First-principles data

At the DFT-PBE level, WGeSi(1 0 0) in I4mm (4.9-Å-thick slab) shows a DOS within ~0.2 eV of EF of 0.506 states/eV per atom.
According to vdW-DF-cx, Al4P2S3(11-20) in P-6m2 (11.3-Å-thick slab) has a DOS within ~0.2 eV of EF of 0.166 states/eV per atom.